Relaxed structures from a DFT study of interstitial Cl in amorphous Ga-Zn oxide (Ga:Zn = 1:1)

They can include metastable forms and reference structures, such as a clean host or a free molecule. Learned potentials proposed many of the starting structures, and made any amorphous part.

A periodic cell (ClGa36O90Zn36, charge -1), relaxed in r2SCAN:
163
Lattice="12.5286 0 0 0 12.5286 0 0 0 12.5286" pbc="T T T"
O 2.167 2.689 0.015
Zn 9.047 4.595 0.067
O 8.697 10.327 0.202
O 1.481 8.544 0.325
O 7.333 0.866 0.363
Ga 0.329 3.007 0.42
O 4.188 0.631 0.468
Ga 2.885 7.305 0.546
O 3.417 5.349 0.628
Zn 9.013 12.33 0.673
Cl 9.906 2.629 0.811
O 4.334 8.496 0.791
O 0.307 4.832 0.918
O 12.102 10.435 0.96
O 5.641 3.7 1.122
O 11.476 7.44 1.247
Ga 6.869 6.502 1.445
O 7.972 7.938 1.597
Ga 0.196 8.798 1.604
Zn 6.609 2.155 1.738
Ga 7.824 9.75 1.727
Zn 12.1 12.308 1.731
O 8.392 5.41 1.765
O 12.502 1.99 1.872
Zn 9.722 7.115 2.027
O 10.174 12.31 2.149
Ga 4.303 4.549 2.156
Ga 4.356 9.707 2.164
O 6.101 10.317 2.153
O 2.16 6.896 2.318
O 3.221 11.089 2.357
Zn 4.209 0.242 2.457
Ga 1.344 5.269 2.455
O 5.451 6.242 2.571
O 2.554 3.923 2.735
Zn 1.6 2.02 2.935
O 6.045 0.694 2.969
O 7.826 2.704 3.149
Zn 11.101 2.638 3.27
O 8.582 10.227 3.329
Ga 8.538 4.356 3.383
O 0.673 9.133 3.377
O 0.587 12.382 3.419
O 3.181 1.323 3.644
O 10.331 4.352 3.601
O 5.059 3.805 3.741
Zn 1.788 10.92 3.668
Zn 6.567 11.347 3.748
O 10.294 7.562 3.814
O 4.009 8.754 3.767
Ga 9.662 11.828 3.837
Ga 5.357 7.499 3.923
Zn 2.104 7.881 3.99
O 0.477 5.395 4.091
Ga 7.07 1.559 4.412
Zn 8.722 8.583 4.449
O 10.533 1.066 4.481
O 0.351 2.519 4.498
Zn 11.549 9.024 4.466
Zn 11.129 5.912 4.593
O 6.787 8.341 4.591
Ga 3.964 2.597 4.664
O 7.622 5.341 4.665
O 8.014 12.434 4.681
Ga 12.328 0.738 4.813
O 10.767 10.734 4.868
Ga 5.863 4.898 4.973
Ga 1.125 4.05 5.208
O 4.698 6.34 5.196
O 5.598 11.196 5.431
O 5.401 1.717 5.488
Zn 4.217 9.869 5.517
O 2.437 10.591 5.465
O 2.85 3.623 5.668
O 7.878 2.437 5.939
O 2.203 7.618 5.902
O 11.91 7.972 6.119
Zn 9.563 1.576 6.207
O 8.904 7.93 6.346
Zn 4.687 0.066 6.351
O 10.427 5.557 6.42
Zn 8.527 5.909 6.373
O 0.061 0.056 6.479
Zn 6.825 8.246 6.536
Zn 7.535 11.733 6.517
O 5.642 4.118 6.584
Ga 3.757 7.016 6.666
Zn 10.898 11.197 6.725
Ga 1.652 11.553 6.826
O 2.915 0.481 6.854
O 0.754 4.592 6.923
Ga 6.402 2.436 7.043
O 10.939 2.626 7.031
Ga 0.94 8.375 7.042
O 4.714 8.578 6.973
O 9.355 12.384 7.213
Ga 11.474 4.342 7.296
Ga 10.481 8.006 7.287
O 6.925 6.454 7.449
O 0.456 10.152 7.368
O 7.127 9.977 7.515
O 6.369 0.566 7.607
Zn 2.722 4.12 7.57
Zn 12.003 1.349 7.913
O 3.815 5.745 7.984
O 10.273 9.804 7.977
Ga 5.671 5.17 8.126
O 3.805 2.638 8.376
Ga 2.52 1.274 8.502
Zn 5.396 9.402 8.584
Ga 8.586 9.879 8.646
O 1.014 2.29 8.654
O 1.364 7.848 8.727
O 6.408 3.303 8.776
O 1.785 11.868 8.789
O 4.816 11.236 8.94
O 10.889 7.359 8.95
Zn 12.474 10.935 9.114
Zn 9.557 0.211 9.202
O 11.621 4.471 9.154
O 8.929 5.373 9.201
Ga 6.388 12.225 9.232
O 11.526 0.092 9.279
Zn 7.705 6.863 9.334
Zn 8.267 3.643 9.49
O 8.009 11.412 9.672
O 8.961 1.917 9.77
Ga 4.989 2.447 9.754
O 6.025 5.797 9.842
Ga 3.253 11.551 9.844
Ga 0.472 3.53 9.898
Ga 10.589 5.817 9.893
Zn 1.933 6.477 9.913
Zn 12.344 8.247 9.942
O 8.239 8.609 9.936
O 3.256 0.893 10.314
O 1.973 4.524 10.289
O 5.478 8.668 10.353
O 5.98 1.029 10.478
O 12.132 9.965 10.745
O 0.147 6.586 10.912
Ga 5.105 6.971 10.889
O 4.615 3.652 11.086
Zn 11.868 0.688 11.153
O 3.313 6.978 11.201
Zn 7.505 9.931 11.189
O 12.205 2.643 11.293
O 2.902 10.587 11.292
Zn 8.307 1.78 11.49
O 7.682 3.738 11.52
O 10.328 5.691 11.75
Zn 4.496 9.665 11.748
O 5.95 10.963 11.731
O 10.219 12.377 11.672
Ga 2.985 4.19 11.796
Ga 6.056 4.388 11.975
Zn 1.123 10.437 12.049
Ga 2.576 0.906 12.091
Zn 10.714 10.534 12.057
Ga 5.755 0.162 12.174
O 0.959 0.035 12.252
O 6.174 6.228 12.306
Ga 11.95 6.21 12.503

A periodic cell (ClGa36O90Zn36, charge -1), relaxed in HSE06:
163
Lattice="12.5286 0 0 0 12.5286 0 0 0 12.5286" pbc="T T T"
O 2.17 2.687 0.01
Zn 9.047 4.601 0.068
O 8.695 10.325 0.217
O 1.487 8.54 0.335
O 7.328 0.862 0.352
Ga 0.338 3.01 0.42
O 4.188 0.623 0.452
O 3.415 5.343 0.633
Ga 2.892 7.306 0.554
Zn 9.008 12.319 0.685
Cl 9.9 2.625 0.81
O 4.329 8.505 0.792
O 0.313 4.834 0.918
O 12.111 10.432 0.966
O 5.628 3.684 1.124
O 11.48 7.443 1.244
Ga 6.87 6.504 1.436
O 7.974 7.936 1.585
Ga 0.201 8.796 1.603
Zn 6.615 2.143 1.736
Ga 7.823 9.742 1.735
O 8.385 5.412 1.762
Zn 12.083 12.295 1.753
O 12.5 1.999 1.869
Zn 9.725 7.127 2.025
Ga 4.303 4.55 2.152
Ga 4.362 9.704 2.167
O 6.104 10.305 2.159
O 10.162 12.307 2.167
O 2.165 6.889 2.321
Zn 4.206 0.247 2.441
O 3.235 11.084 2.368
Ga 1.35 5.266 2.454
O 5.459 6.249 2.563
O 2.556 3.924 2.728
Zn 1.595 2.028 2.94
O 6.043 0.691 2.971
O 7.815 2.707 3.15
Zn 11.102 2.632 3.275
O 8.576 10.222 3.332
Ga 8.531 4.354 3.373
O 0.675 9.13 3.373
O 0.585 12.382 3.426
O 3.186 1.333 3.628
O 10.321 4.343 3.584
O 5.056 3.822 3.739
Zn 1.797 10.927 3.673
Zn 6.562 11.35 3.747
O 10.298 7.557 3.814
O 4.02 8.748 3.765
Ga 9.655 11.819 3.847
Ga 5.363 7.494 3.92
Zn 2.111 7.886 3.988
O 0.476 5.375 4.083
Ga 7.07 1.555 4.408
O 10.539 1.06 4.487
O 0.35 2.51 4.502
Zn 8.727 8.578 4.454
Zn 11.558 9.014 4.473
Ga 3.968 2.604 4.643
Zn 11.123 5.892 4.582
O 6.794 8.321 4.589
O 7.623 5.328 4.662
O 8.012 12.433 4.676
Ga 12.328 0.734 4.817
O 10.755 10.721 4.87
Ga 5.866 4.898 4.974
Ga 1.126 4.041 5.204
O 4.706 6.341 5.192
O 5.588 11.204 5.427
O 5.4 1.73 5.478
Zn 4.217 9.867 5.516
O 2.442 10.605 5.473
O 2.851 3.619 5.648
O 7.872 2.425 5.935
O 2.206 7.627 5.907
O 11.911 7.984 6.139
Zn 9.566 1.582 6.205
Zn 4.68 0.084 6.338
O 10.435 5.528 6.407
Zn 8.539 5.912 6.362
O 8.916 7.927 6.352
O 0.06 0.049 6.478
Zn 6.829 8.242 6.532
Zn 7.52 11.741 6.514
O 5.652 4.121 6.582
Ga 3.762 7.021 6.655
Zn 10.886 11.2 6.722
Ga 1.651 11.555 6.833
O 2.911 0.481 6.87
O 0.757 4.563 6.917
Ga 6.401 2.439 7.034
O 4.718 8.575 6.969
O 10.937 2.621 7.051
Ga 0.944 8.377 7.052
O 9.345 12.386 7.202
Ga 11.48 4.332 7.3
Ga 10.482 8.027 7.297
O 6.938 6.453 7.448
O 0.468 10.151 7.38
Zn 2.746 4.122 7.544
O 7.124 9.976 7.509
O 6.356 0.573 7.603
Zn 12.017 1.343 7.915
O 3.829 5.746 7.96
O 10.259 9.813 7.98
Ga 5.679 5.182 8.116
O 3.797 2.642 8.387
Ga 2.52 1.278 8.511
Zn 5.391 9.405 8.582
Ga 8.573 9.886 8.643
O 1.011 2.28 8.681
O 1.355 7.84 8.731
O 6.406 3.306 8.765
O 1.787 11.869 8.789
O 4.813 11.236 8.944
O 10.872 7.364 8.955
Zn 12.484 10.95 9.123
Zn 9.544 0.23 9.177
O 11.635 4.486 9.152
O 8.934 5.37 9.225
Ga 6.375 12.232 9.225
O 11.51 0.092 9.28
Zn 7.711 6.859 9.339
Zn 8.25 3.644 9.505
Ga 4.995 2.464 9.747
O 7.996 11.421 9.656
O 8.953 1.92 9.778
O 6.022 5.803 9.831
Ga 3.251 11.552 9.842
Ga 0.472 3.534 9.903
Ga 10.594 5.819 9.897
Zn 1.919 6.488 9.944
Zn 12.333 8.246 9.939
O 8.222 8.623 9.929
O 3.249 0.886 10.309
O 1.963 4.529 10.31
O 5.457 8.652 10.344
O 5.96 1.03 10.465
O 12.139 9.966 10.744
O 0.134 6.594 10.921
Ga 5.102 6.961 10.886
O 4.617 3.658 11.085
Zn 11.867 0.696 11.15
O 3.317 6.964 11.217
Zn 7.521 9.955 11.192
O 12.206 2.654 11.3
O 2.905 10.583 11.28
Zn 8.349 1.793 11.516
O 7.676 3.739 11.534
Zn 4.5 9.662 11.737
O 5.952 10.966 11.725
O 10.229 12.383 11.703
Ga 2.988 4.189 11.799
O 10.335 5.687 11.753
Ga 6.051 4.378 11.99
Zn 1.131 10.435 12.049
Ga 2.577 0.907 12.08
Zn 10.731 10.543 12.06
O 0.967 0.038 12.235
Ga 5.755 0.165 12.155
O 6.17 6.216 12.304
Ga 11.949 6.207 12.509

A periodic cell (Ga36O90Zn36), relaxed in r2SCAN:
162
Lattice="12.5286 0 0 0 12.5286 0 0 0 12.5286" pbc="T T T"
O 2.166 2.676 0.018
Ga 11.99 6.223 0.021
O 8.71 10.328 0.216
O 1.455 8.485 0.32
O 7.331 0.846 0.361
Ga 0.359 3.036 0.446
O 4.186 0.625 0.482
Ga 2.89 7.28 0.575
O 3.433 5.33 0.653
Zn 8.995 12.331 0.694
O 4.337 8.471 0.806
O 0.365 4.858 0.938
O 12.111 10.448 0.969
O 5.619 3.666 1.141
O 11.469 7.459 1.257
Ga 6.856 6.488 1.46
O 7.981 7.908 1.595
Ga 0.197 8.809 1.615
Zn 6.587 2.133 1.737
O 8.378 5.359 1.734
Ga 7.847 9.726 1.739
Zn 12.068 12.332 1.712
O 12.363 2.046 1.865
Zn 9.73 7.106 2.042
Ga 4.294 4.523 2.179
Ga 4.371 9.689 2.175
O 6.124 10.291 2.169
O 10.15 12.403 2.164
O 2.192 6.885 2.359
O 3.231 11.069 2.355
Zn 4.193 0.231 2.47
Ga 1.368 5.265 2.501
O 5.451 6.224 2.588
O 2.546 3.888 2.752
Zn 1.54 1.978 2.942
O 6.038 0.684 2.966
O 7.91 2.636 3.083
O 8.645 10.195 3.32
Zn 11.113 2.64 3.384
Ga 8.527 4.324 3.366
O 0.683 9.14 3.383
O 0.604 12.422 3.382
O 10.331 4.354 3.517
O 3.155 1.311 3.639
O 5.075 3.775 3.747
Zn 1.789 10.932 3.66
Zn 6.55 11.339 3.749
O 10.306 7.538 3.827
O 4.027 8.748 3.784
Ga 9.668 11.822 3.837
Ga 5.365 7.485 3.941
Zn 2.12 7.902 4.01
O 0.473 5.359 4.118
Ga 7.091 1.54 4.389
O 10.538 1.051 4.519
O 0.35 2.488 4.526
Zn 8.732 8.564 4.453
Zn 11.555 9.012 4.475
O 7.622 5.305 4.646
Zn 11.135 5.889 4.593
O 6.803 8.317 4.604
Ga 3.962 2.57 4.658
O 8.01 12.403 4.664
Ga 12.327 0.689 4.828
O 10.829 10.761 4.847
Ga 5.859 4.875 4.984
Ga 1.141 4.019 5.229
O 4.708 6.321 5.211
O 5.607 11.185 5.445
O 5.411 1.7 5.479
Zn 4.22 9.859 5.534
O 2.445 10.6 5.458
O 2.87 3.609 5.675
O 7.883 2.424 5.91
O 2.212 7.613 5.921
O 11.912 7.96 6.13
Zn 9.56 1.56 6.227
Zn 4.682 0.062 6.346
Zn 8.536 5.901 6.338
O 8.915 7.916 6.344
O 10.424 5.502 6.405
O 0.071 0.035 6.499
Zn 7.517 11.703 6.505
O 5.663 4.099 6.601
Zn 6.839 8.227 6.553
Ga 3.766 7.002 6.679
Zn 10.902 11.18 6.719
Ga 1.665 11.535 6.84
O 2.917 0.472 6.876
O 0.769 4.542 6.949
Ga 6.416 2.415 7.038
O 4.732 8.56 6.979
O 10.937 2.601 7.054
Ga 0.942 8.358 7.058
O 9.343 12.355 7.196
Ga 11.483 4.316 7.309
Ga 10.482 8.008 7.295
O 0.471 10.136 7.385
O 6.973 6.425 7.474
O 7.129 9.962 7.537
O 6.366 0.551 7.612
Zn 2.748 4.116 7.573
Zn 12.017 1.334 7.927
O 3.839 5.733 7.997
O 10.275 9.803 7.982
Ga 5.696 5.154 8.137
O 3.803 2.631 8.393
Ga 2.525 1.26 8.526
Zn 5.401 9.367 8.601
O 1.002 2.237 8.749
O 1.351 7.833 8.749
Ga 8.592 9.875 8.663
O 6.439 3.27 8.792
O 1.793 11.854 8.81
O 10.873 7.353 8.953
O 4.82 11.203 8.963
Zn 12.483 10.937 9.123
Zn 9.566 0.196 9.158
O 11.62 4.445 9.161
Ga 6.386 12.191 9.223
O 11.518 0.082 9.301
O 8.958 5.377 9.397
Zn 7.729 6.854 9.362
Zn 8.313 3.638 9.49
O 8.974 1.903 9.739
O 8.018 11.415 9.689
Ga 4.998 2.425 9.755
Ga 0.446 3.508 9.947
O 6.045 5.757 9.857
Zn 1.901 6.464 9.938
Zn 12.322 8.269 9.931
Ga 3.257 11.525 9.862
Ga 10.681 5.822 9.957
O 8.242 8.611 9.956
O 3.297 0.872 10.326
O 1.938 4.521 10.338
O 5.464 8.621 10.364
O 6.023 1.008 10.5
O 12.124 9.974 10.759
O 0.048 6.566 10.884
Ga 5.099 6.921 10.892
O 4.619 3.625 11.094
Zn 11.869 0.711 11.161
O 3.305 6.929 11.221
Zn 7.516 9.919 11.21
Zn 8.077 1.62 11.308
O 2.9 10.581 11.324
O 12.117 2.685 11.366
O 7.695 3.61 11.628
Zn 4.485 9.621 11.75
O 5.946 10.921 11.75
O 10.228 12.43 11.736
Ga 2.993 4.188 11.811
O 10.404 5.569 11.831
Ga 6.052 4.338 12.004
Ga 2.582 0.893 12.092
Zn 1.117 10.43 12.059
Zn 10.714 10.563 12.063
Ga 5.734 0.109 12.203
O 0.954 0.052 12.26
O 6.207 6.178 12.306
Zn 8.926 4.723 12.493
